{"compound": "a-In-Ga-O (cation ratio In:Ga = 1:2)", "system": "Ga atom (neighbours O at 1.83, 1.93, 1.93 and 2.34 Å; H at 1.53 Å; nearest metal Ga at 3.00 Å; 1.53 Å from the defect) at an O vacancy holding one H (charge -1; as H on metal; the missing O was bonded to 1 In and 3 Ga; nearest metals In at 2.0 Å, Ga at 2.1 Å, Ga at 2.2 Å, Ga at 2.4 Å and Ga at 3.2 Å)", "method": "LAK on r2SCAN geometries", "remark": "such values missed their lab check; a learned potential made the glass; metals trap two of the electrons, and in HSE06 such forms are almost never as stable as charge +1", "quadrupole coupling C_Q of ⁷¹Ga [MHz]": -36.1, "field-gradient asymmetry η": 0.25}
{"compound": "diffusion of the B interstitial or interstitialcy along the Σ19 (331)[1-10] symmetric tilt grain boundary in diamond-cubic Si", "system": "charge 0", "method": "hybrid DFT (HSE06)", "remark": "not checked against measurements", "segregation energy from the same defect in bulk Si (negative if bound) [eV]": -1.09}
{"compound": "a-SiO2 slab with 4.1 surface OH per nm²", "system": "MoO2Cl2 adsorbed on a full inhibitor layer of benzotriazole (bound by benzotriazole + OH* → C6H4N3* + H2O; 2.1 per nm²), 1.45 nm² cell, gas at 10 Pa", "method": "transition-state theory on ωB97M-V//r2SCAN+rVV10", "remark": "not checked against measurements; one patch of a glass that a learned potential made; the slab has a lower form; with estimated vibrations", "log10 of the equilibrium fractional coverage by the intact molecule, ignoring reactions (400 °C)": -5.3}
{"compound": "decomposition of surface-bound CH3C(CH)C(CH2)CH2 to surface-bound CH3C(C)C(CH2)CH2 and hydrogen adatom on Ru(10-15)", "method": "harmonic transition-state theory on rev-vdW-DF2", "remark": "this method missed its lab check on barriers", "log10 of the forward rate constant in s⁻¹ (200 °C)": 12.6, "log10 of the forward rate constant in s⁻¹ (300 °C)": 12.8, "log10 of the forward rate constant in s⁻¹ (400 °C)": 12.9, "log10 of the backward rate constant in s⁻¹ (300 °C, per site at unit coverages)": 5.8}
{"compound": "the gas-phase dissociative ionization e⁻ + SbCl3(PH3) → SbCl3 + PH3⁺ + 2 e⁻", "method": "CCSD(T)//ωB97X-D3(BJ)", "remark": "not checked against measurements", "thermochemical threshold energy at 0 K [eV]": 9.93}
{"compound": "the reactant complex of the gas-phase insertion ZnCl2 + SiCl2 → Zn(SiCl3)Cl", "system": "singlet", "method": "PW6B95-D3(BJ)//ωB97X-D3(BJ)", "remark": "not checked against measurements", "enthalpy at 298 K relative to the separated reactants [kJ/mol]": -85.9}
{"compound": "indium phosphide (InP)", "space_group": "P6_3mc", "system": "1/3[2-1-10](0001) slip, in the shuffle set", "method": "PBEsol on r2SCAN geometries", "remark": "not checked against measurements", "unstable stacking fault energy (also relaxed sideways) [mJ/m²]": 831}
{"compound": "layered hexagonal Ga0.75Sc0.25N doped with 8.33 cat% Gd, held flat", "system": "stress-free, one quasi-random Ga32Sc12Gd4N48 cell", "method": "r2SCAN+rVV10", "remark": "not checked against measurements", "energy relative to the wurtzite phase [meV per formula unit]": 229.7}
{"compound": "Al in place of Hf in the a-HfO2 stack between TaN(001) electrodes", "system": "8.9 Å from the electrode's outer plane at interface 2, in the amorphous HfO2, at a site bonded to 6 O, 8.0×10¹³ per cm²", "method": "DFT (r2SCAN)", "remark": "one site in one model; the defect moves or rebonds away from this site; includes a wider rearrangement of the stack; far spins add noise; not checked against measurements", "formation energy at the electrode's Fermi level (against fcc Al and hcp Hf) [eV]": 0.95}
{"compound": "4H-SiC(0001), with one H on each top Si atom", "system": "etch step (*C)3SiH + H(g) → (*C)2SiH2 + *C• (H• breaking the Si-C back bond, from the Si side), 0.98 nm² cell", "method": "r2SCAN+rVV10", "remark": "on the hexagonally stacked one of this polytype's two terraces", "length of the new Si-H bond in the product [Å]": 1.50}
{"compound": "intermetallic Al5Mo", "space_group": "R-3c", "system": "substitutional Al on the Mo sublattice paired with a single Mo vacancy", "method": "DFT (PBEsol)", "remark": "the same calculation in r2SCAN missed its lab check on diffusion in compounds", "effective formation energy (stoichiometric crystal at 300 °C) [eV]": 2.04}
{"compound": "clean (110) surface of molybdenum", "system": "inhibitor layer of butanoic acid (bound by nPrCOOH → C4H7O* + O* + ½ H2), 1.54 nm² cell", "method": "RPBE//r2SCAN+rVV10", "remark": "r2SCAN+rVV10 missed its lab check on layers' densities and losses; the first product reacted further", "reaction energy per added molecule (from 3.9 to 4.6 per nm²) [eV]": 0.14}
{"compound": "amorphous mixed oxide of indium, gallium and zinc in the atomic proportions 2:2:1", "system": "O atom (bonded to 1 In, 2 Ga and 1 Zn; to 1 In, 1 Ga and 1 Zn without the defect; 2.62 Å from the defect) at interstitial H (charge -1; as a hydroxyl; nearest metals Ga at 2.4 Å, Zn at 2.4 Å, Ga at 2.6 Å, In at 2.8 Å and Zn at 2.9 Å)", "method": "DFT (r2SCAN)", "remark": "not checked against measurements; a learned potential made the glass; it may ionize in a larger cell; metals trap two of the electrons, and in HSE06 such forms are almost never as stable as charge +1; without the cell's charged background, about 0.2 eV higher per unit of positive charge; with the core hole its sign may differ", "initial-state O 1s binding-energy shift (relative to its element's mean in the defect-free film) [eV]": 0.40, "initial-state O 1s binding-energy shift (relative to the same atom without the defect) [eV]": 0.55}
{"compound": "loss of neutral Sn(O2CH) on electron ionization of gaseous Sn(O2CH)2 to leave a rearranged O2CH⁺ cation and 2 free electrons", "method": "B2GP-PLYP-D3(BJ)//ωB97X-D3(BJ)", "remark": "not checked against measurements", "thermochemical threshold energy at 0 K [eV]": 11.76}
{"compound": "a bilayer of α-In2Se3 (fourfold side up) on α-In2Se3 (fourfold side down) sliding from AbBcA BaCcB to AbBcA CbAaC stacking", "system": "sites lettered from the bottom, anions in capitals", "method": "r2SCAN+rVV10", "remark": "not checked against measurements; a layer's own planes slip at some shifts, so it may keep its form only by symmetry", "energy of a shear domain wall (Frenkel-Kontorova model) [eV/nm]": 0.706, "energy of a tensile domain wall (Frenkel-Kontorova model) [eV/nm]": 1.287, "width of a tensile domain wall (Frenkel-Kontorova model) [nm]": 6.41}
{"compound": "TiN(100) (bare) versus OH-terminated a-SiO2 at 4.1 per nm²", "system": "initial uptake of bis(ethylbenzene)molybdenum after the inhibitor (dimethylamino)trimethylsilane (100 Pa; a layer with a one-molecule gap in each cell wherever it stays), precursor at 10 Pa", "method": "transition-state theory on r2SCAN+rVV10 (no better than guessing on published processes)", "remark": "this method missed its lab check on sticking probabilities; first steps on ideal surfaces, not a film's selectivity; one patch of a glass that a learned potential made; the slab has a lower form; this approach missed its lab check on selectivity; uptake on SiO2 is rough; uptake on TiN(100) may be too high", "log10 of the uptake rate on TiN(100) over that on SiO2 (250 °C)": 18.1}
{"compound": "amorphous InGaZnO4", "system": "Zn atom (bonded to 4 O; to 5 O without the defect; 2.67 Å from the defect) at an O vacancy (charge 0; the missing O was bonded to 2 Ga and 1 Zn; nearest metals Ga at 2.3 Å, Zn at 2.7 Å, Ga at 3.1 Å, Ga at 3.2 Å and Zn at 3.5 Å)", "method": "DFT (r2SCAN)", "remark": "such values missed their lab check; a learned potential made the glass; includes a lasting rearrangement of the glass", "quadrupole coupling C_Q of ⁶⁷Zn [MHz]": -26.2, "field-gradient asymmetry η": 0.55}
{"compound": "electron-induced loss of a singly charged chlorine cation from gas-phase SiCl2(OH) leaving neutral SiCl(OH) and 2 free electrons", "method": "ωB97M-V//ωB97X-D3(BJ)", "remark": "not checked against measurements", "thermochemical threshold energy at 0 K [eV]": 15.55}
{"compound": "vapor-phase conversion of Rh(CH2CHCH2)3 and BCl3 into Rh(CH2CHCH2)2Cl and BCl2CH2CHCH2 by exchange of ligands", "method": "r2SCAN-D4//ωB97X-D3(BJ)", "remark": "not checked against measurements", "transition-state enthalpy at 298 K (relative to the separated reactants, singlet path, step 1 of 2) [kJ/mol]": -5.2}
{"compound": "amorphous mixed oxide of indium, gallium and zinc in the atomic proportions 1:1:2", "system": "O atom (bonded to 2 In, 1 Ga and 1 Zn; 3.82 Å from the defect) at an O vacancy holding two H (charge 0; as two H on metals; the missing O was bonded to 3 In and 1 Zn; nearest metals In at 2.1 Å, Zn at 2.3 Å, In at 2.5 Å, In at 2.6 Å and Zn at 3.4 Å)", "method": "DFT (r2SCAN)", "remark": "not checked against measurements; a learned potential made the glass; includes a lasting rearrangement of the glass; with the core hole its sign may differ", "initial-state O 1s binding-energy shift (relative to its element's mean in the defect-free film) [eV]": 0.14, "initial-state O 1s binding-energy shift (relative to the same atom without the defect) [eV]": 0.08}
{"compound": "the gas-phase reaction SiH3OCH(CH2N(CH3)2)(CH3) → CH3N(CH3)CH2C(CH3)O + SiH4", "method": "ωB97M(2)//PBE0-D3(BJ)", "remark": "not checked against measurements", "reaction enthalpy at 298 K [kJ/mol]": 145.0}
{"compound": "substitutional Si_(1−x)Bi_x (Fd-3m, x = 3.12%, [Bi] = 1.5×10²¹ cm⁻³)", "system": "periodic array of neutral dopants, at the undoped r2SCAN lattice, no spin-orbit coupling", "method": "TASK on r2SCAN geometries", "remark": "the same calculation in HSE06 missed its lab check", "calculated change in the band gap on doping (between the host-like band edges) [eV]": -0.171}
{"compound": "OH* → H* + O* on Si-terminated Mo3Si(110)", "method": "harmonic transition-state theory on RPBE//rev-vdW-DF2", "log10 of the forward rate constant in s⁻¹ (200 °C)": 0.8, "log10 of the forward rate constant in s⁻¹ (300 °C)": 2.8, "log10 of the forward rate constant in s⁻¹ (400 °C)": 4.2, "log10 of the backward rate constant in s⁻¹ (300 °C, per site at unit coverages)": 6.2}
{"compound": "CH3CHCH3(ads) → CH3CHCH2(ads) + H(ads) on Al-terminated Al3Ti(110)", "method": "r2SCAN+rVV10//rev-vdW-DF2", "remark": "not checked against measurements", "reaction energy (each species adsorbed separately) [eV]": 0.53}